First-principles data

BeZrN2 [P3m1] / HSE06 hybrid DFT / calculated least direct gap 3.61 eV
Rb4I3Br [Cmmm] / r²SCAN+rVV10 / net moment 0.00 μB/atom
scheelite-type lutetium orthoarsenate / HSE06 hybrid DFT / calculated band gap 5.92 eV
Pd6Sn2B (palladium tin boride) [Fm-3m, no. 225] / a learned potential, on a structure that the potential relaxed and DFT didn't / volume by a learned potential, on a structure that it relaxed and DFT didn't 14.91 Å³ per atom / formation energy by a learned potential, on a structure that it relaxed and DFT didn't -0.496 eV per atom / energy above rivals by a learned potential, on a structure that it relaxed and DFT didn't 26 meV per atom
CeCu3Mn4O12 [Im-3] / r2SCAN meta-GGA / largest atomic moment 2.89 μB / magnetisation 0.66 T / size of the spin polarisation at Fermi level 96 % / lead of parallel spins over the best other order -83 meV per magnetic atom
Mn2TlSbTe [Cmcm, no. 63] / r2SCAN meta-GGA / volume 28.5 Å³/atom
TiSBr [F-43m, no. 216] / r²SCAN+rVV10 / volume 21.7 Å³/atom
Cs2GeSe4 [C2/m] / r2SCAN meta-GGA / net moment 0.00 μB/atom
Al3BC2 [P-3m1, no. 164] / HSE06 hybrid DFT / energy of formation -0.16 eV/atom
SrAu2O4 (strontium gold oxide) [I41/a, no. 88] / DFT (PBE) / energy of formation -1.10 eV/atom
SrFeNiAs2 (strontium iron nickel arsenide) [I-4m2, no. 119], transition: Néel / PBE linear response / Curie-Weiss temperature by linear response -140 K
Sr2CrRuO6 (strontium chromium ruthenium oxide) [R-3, no. 148] / r²SCAN+U / density 5.99 g/cm³ / energy above competing phases -59 meV/atom
NaCa2Pt2 intermetallic [Immm, no. 71] / r2SCAN meta-GGA / volume 22.8 Å³/atom
ScAl3O6 (scandium aluminum oxide) [R3, no. 146] / r2SCAN meta-GGA / energy of formation -3.40 eV/atom
SbPO4 [P21/m] / DFT (PBE) / energy of formation -1.86 eV/atom
Hg2CdZnTe4 [I-42m] / r²SCAN+rVV10 / shear modulus 16 GPa / Young's modulus 42 GPa
magnesium thioaluminate (MgAl2S4) [I-4, no. 82] / DFT (PBE) / net moment 0.00 μB/atom
Na3AuV2O4 (sodium gold vanadium oxide) [P-3m1, no. 164] / DFT (PBE) / net moment 0.00 μB/atom
SrSe2O5 [P-1] / r²SCAN+rVV10 / bulk modulus 38 GPa
V3Ni [Pm-3n] / r2SCAN meta-GGA / density 7.03 g/cm³ / energy above competing phases -50 meV/atom / cohesive energy 4.84 eV/atom / states at Fermi level 0.97 per eV per atom
NaPt3O6 (sodium platinum oxide) [Cmmm, no. 65] / r2SCAN meta-GGA / bulk modulus 188 GPa
Cs2PdI4 (cesium palladium iodide) [I4/mmm, no. 139] / HSE06 hybrid DFT / calculated band gap 1.91 eV
stannous telluride (SnTe) [Pm-3m, no. 221] / the RPA on formation and cohesion (on PBEsol's orbitals) (remark: from white Sn) / formation energy by the RPA -0.08 eV per atom; vs expt.: SnTe (Fm-3m): formation enthalpy = -61.3 kJ/mol (298 K)
PbZr2SnO6 (lead zirconium tin oxide) [R3m, no. 160] / r²SCANh / net moment 0.00 μB/atom